According to GGA-PBEsol, a (001)-oriented surface of Al4Ga [C2/m] (t_film = 18.2 Å) has a surface energy γ of 1.0 J/m².

According to HSEsol, a nanosheet of MoWS3Se [Pm] (1-layer) has a computed E_gap of 2.2 eV.

At the GGA-PBE level, ScBSO2 [Cc] shows an average volume per atom of 13 A^3/atom.

As measured, bulk Sb2Se3 (Pnma) has a band gap of 1.18 eV (298 K). According to HSE06+D3(BJ), a nanosheet of Sb2Se3 [Pnma] (number of layers: 2) has a computed E_gap of 1.2 eV.